First-principles data

unmodified copper (100), ordered monolayer of the thiol C4H10S (R-SH → RS* + ½ H2, R = butyl), surface density 4.51 molecules per nm², 2 in each cell by optB88-vdW on rev-vdW-DF2 geometries (remark: not checked against measurements; without the metal adatoms that real thiolates bind) -> reaction energy per molecule (from the uncoated surface and the gas, negative if favourable) -1.80 eV